copper (Cu) [Fm-3m], interstitial-substitutional B-F pair (F on the Cu site), 108-atom host supercell, defects separated by 1.42 Å, no host atom adjacent to both, 4 copper atoms next to the boron by RPBE on rescaled r²SCAN geometries (remark: not checked against measurements; the lone B has another site of nearly the same energy; the interaction reaches far, so further shells and periodic images may matter) → binding energy (positive for attraction) 0.829 eV
lone sodium (Na) atom on free-standing pristine monolayer 1H-MoS2, lattice stretched 4% in both in-plane directions by rev-vdW-DF2 on r²SCAN+rVV10 geometries (remark: the same calculation in r2SCAN+rVV10 missed its lab check) → maximum binding energy over all sites, relative to the free atom (positive = bound) 1.79 eV, energy of the transition state for crossing the sheet, with the free atom as zero 3.79 eV
one Mg atom on a freestanding ML h-BN membrane with a double-vacancy (DV) defect by HSE06+rVV10 on r²SCAN+rVV10 geometries (remark: the same calculation in r2SCAN+rVV10 missed its lab check) → maximum binding energy over all sites, relative to the free atom (positive = bound) 5.82 eV, energy of the transition state for crossing the sheet, with the free atom as zero -5.64 eV, ΔE at the most stable site, relative to an adatom on the defect-free sheet -5.66 eV, relative energy of the pass-through transition state (zero: adatom on pristine sheet) -5.48 eV
lone Mo atom on free-standing graphene with a divacancy edge-decorated by one H per rim atom (4 rim atoms) by RPBE on r²SCAN+rVV10 geometries (remark: the same calculation in r2SCAN+rVV10 missed its lab check; a lower state that displaces an atom of the sheet isn't counted) → maximum binding energy over all sites, relative to the free atom (positive = bound) 1.39 eV, ΔE at the most stable site, relative to an adatom on the defect-free sheet -1.56 eV
Cr adatom on free-standing 1L 1H-MoSe2 with one top-face Se atom exchanged for O by HSE06+rVV10 on r²SCAN+rVV10 geometries (remark: the same calculation in r2SCAN+rVV10 missed its lab check) → maximum binding energy over all sites, relative to the free atom (positive = bound) 1.25 eV, energy of the transition state for crossing the sheet, with the free atom as zero 0.99 eV, ΔE at the most stable site, relative to an adatom on the defect-free sheet -0.22 eV, relative energy of the pass-through transition state (zero: adatom on pristine sheet) 2.02 eV
Nb on free-standing 1L h-BN with a single-ring hexavacancy by RPBE on r²SCAN+rVV10 geometries (remark: the same calculation in r2SCAN+rVV10 missed its lab check) → maximum binding energy over all sites, relative to the free atom (positive = bound) 6.86 eV, ΔE at the most stable site, relative to an adatom on the defect-free sheet -6.39 eV
aluminium (Al) [Fm-3m], pair of substitutional manganese (replacing aluminum) and interstitial hydrogen atoms, supercell, N_sites = 108 by r²SCAN (remark: not checked against measurements; the functionals find different magnetic states) → E_bind for the most energetically favourable geometry found (positive if bound) 0.100 eV
one Sb atom on a perfect GaS monolayer without a substrate by rev-vdW-DF2 on r²SCAN+rVV10 geometries (remark: the same calculation in r2SCAN+rVV10 missed its lab check) → maximum binding energy over all sites, relative to the free atom (positive = bound) 0.22 eV, energy of the transition state for crossing the sheet, with the free atom as zero 2.23 eV
single Nb atom on freestanding pristine hexagonal bilayer SiO2 by r²SCAN+rVV10 (remark: this method missed its lab check) → maximum binding energy over all sites, relative to the free atom (positive = bound) 1.02 eV, energy of the transition state for crossing the sheet, with the free atom as zero 0.22 eV, most favorable site energy measured from bulk niobium 5.74 eV, relative energy of the pass-through transition state (zero: Nb atom in its bulk) 6.98 eV
one Co atom on free-standing graphene with a four-atom hole (one C and its three neighbours) by RPBE on r²SCAN+rVV10 geometries (remark: the same calculation in r2SCAN+rVV10 missed its lab check) → maximum binding energy over all sites, relative to the free atom (positive = bound) 2.83 eV, ΔE at the most stable site, relative to an adatom on the defect-free sheet -2.69 eV
Cr adatom on a free-standing 1H-WSe2 monolayer containing a single top-layer Se vacancy by r²SCAN+rVV10 (remark: this method missed its lab check) → maximum binding energy over all sites, relative to the free atom (positive = bound) 2.70 eV, energy of the transition state for crossing the sheet, with the free atom as zero 0.41 eV, most favorable site energy measured from bulk chromium 1.04 eV, relative energy of the pass-through transition state (zero: Cr atom in its bulk) 4.15 eV, ΔE at the most stable site, relative to an adatom on the defect-free sheet -1.82 eV, relative energy of the pass-through transition state (zero: adatom on pristine sheet) 1.29 eV
one Mo atom on free-standing monolayer 1H-WSe2 with two neighbouring Se vacancies in the upper face by RPBE on r²SCAN+rVV10 geometries (remark: the same calculation in r2SCAN+rVV10 missed its lab check) → maximum binding energy over all sites, relative to the free atom (positive = bound) 3.71 eV, ΔE at the most stable site, relative to an adatom on the defect-free sheet -3.46 eV